Within r2SCAN meta-GGA, AsBBa3O3 (P63/mmc) is found to have a heat of formation of -2.54 eV/atom. Re7B3 (P63mc) was studied in r2SCAN meta-GGA, where its heat of formation equals -0.24 eV/atom. Within HSE06 hybrid DFT, B6CaO18Sr6Zr (R-3) is found to have a heat of formation of -2.99 eV/atom. Within r²SCAN+U, GeNi4O8Ti (R3m) is found to have a heat of formation of -1.77 eV/atom. BiInTe (Pnma) was studied in r2SCAN meta-GGA, where its heat of formation equals -0.33 eV/atom. Within r2SCAN meta-GGA, CaGe2Pd4 (P42/mnm) is found to have a heat of formation of -0.68 eV/atom. B2CNi2Pr (I4/mmm) was studied in r2SCAN meta-GGA, where its heat of formation equals -0.47 eV/atom. Within r2SCAN meta-GGA, GdIrO6Sr2 (C2/m) is found to have a heat of formation of -2.55 eV/atom. Within r2SCAN meta-GGA, ScHf5Si4 (P4/m) is found to have a heat of formation of -0.81 eV/atom. Within r2SCAN meta-GGA, spinel Co2MgO4 is found to have a heat of formation of -1.84 eV/atom. Within HSEsol, ordered CdTe0.25S0.75 (Pmn21) is found to have a heat of formation of -0.69 eV/atom. GeSc2Te4 (C2/m) was studied in r2SCAN meta-GGA, where its heat of formation equals -1.00 eV/atom.